First-principles data

Be$_{5}$Cd$_{2}$Hg$_{3}$Te$_{10}$ [Pna2$_{1}$, orthorhombic]
functional: r²SCAN+rVV10
formation energy from the elements: -0.4 eV/atom